Computed values

r2SCAN+SOC gives the (101̄0) face of La₄AgZn₂Al (space group R3̄m, No. 166) (7.6 Å thick film) (remark: doubtful: it includes the strain energy of another functional's geometry) a γ_surf of 0.97 J/m².
r2SCAN+rVV10 predicts that the (010) face of NiIn₂ (space group Fddd, No. 70) (9.4 Å thick film) has a γ_surf of 1.03 J/m².